DFT results

According to r2SCAN, an O vacancy with added N near the interface of amorphous HfO2 on amorphous In2O3 (0.0 Å into the amorphous HfO2 from interface 1) (remark: one site in one model; a metastable level in HSE06; includes a wider rearrangement of the stack; the same calculation in HSE06 missed its lab check) has an ε(+3/+2) − E_VBM, a-In2O3 of 0.99 eV and an ε(+2/+1) − E_VBM, a-In2O3 of 1.04 eV.